Calculated properties

## KTaO3 perovskite, (110) film at +2% biaxial strain, space group Cmm2
r2SCAN+rVV10 results
remark: not checked against measurements
effective coordination number of Ta: 5.8
largest displacement of Ta from its ideal site: 0.11 Å
largest displacement of O from its ideal site: 0.01 Å

## TiO2 (anatase, 16 f.u.) with Ti partially replaced by 1 Er and 1 Ta, lowest in energy of the arrangements tried, cell shape and volume relaxed, space group P1
r2SCAN+rVV10 results
remark: not checked against measurements
effective coordination number of Ta: 6
largest displacement of Ta from its ideal site: 0.11 Å
mean bond length of Er: 2.144 Å
shortest bond of Er: 2.102 Å
effective coordination number of Er: 5.9
largest displacement of Er from its ideal site: 0.05 Å